Crystal	Symmetry	System	Theory	Remark	Result
Ag8SO3	F-43m	-	DFT-PBEsol	-	harmonic average of the effective mass of holes over crystal directions 0.443 m0; ω_max(Γ) of the simulation cell 584.7 1/cm
AlInSc2O6	R3	neutral H in an interstitial position (H_i), 40-atom simulation cell, with respect to the elemental phases	DFT (LDA)	doubtful: it includes the strain energy of another functional's geometry	E_f 1.65 eV
Sb4S3Te3	C2/m	-	DFT (LDA)	-	a-axis length 19.05 Å; unit cell dimension b 4.063 Å; c-axis lattice parameter 7.025 Å; density 5.936 g cm⁻³; mean distance to the closest neighbouring atom 2.780 Å; cell angle beta (conventional cell) 96.15 °
TaZr4C5	I4/mmm	(110) surface plane, 4.6 Å slab	rev-vdW-DF2	doubtful: it includes the strain energy of another functional's geometry	surface formation energy 2.02 J m⁻²
Ga2In2SSe3	P3m1	neutral Ga vacancy (V_Ga) (next to 1 Ga and 3 Se), 32-atom simulation cell, with respect to the elemental phases	SevenNet-l3i5+D3(BJ) (machine-learned potential)	-	E_f 2.51 eV
Pb2Na2K2P3N	Fmm2	-	DFT-PBE	-	density 3.631 g cm⁻³; mean distance to the closest neighbouring atom 2.627 Å; a-axis length 8.705 Å; unit cell dimension b 9.104 Å; c-axis lattice parameter 14.90 Å; average distance between N and its 4 nearest neighbours 2.399 Å
TlPF6	R-3m	Cd substitutional on Tl (Cd_Tl), ε_biaxial = -1%, strain plane (0001) in the ordered-cell basis, doping level 1/4	DFT (LDA)	doubtful: it includes the strain energy of another functional's geometry	substitution energy E_sub 2.26 eV
B2AlN3	P3m1	Si substitutional on B (Si_B) (site 2 of 4), 6.25% Si substitution	DFT-PBEsol	doubtful	net spin magnetic moment per cell 0.125 Bohr magnetons; largest atomic spin magnetic moment 0.002 Bohr magnetons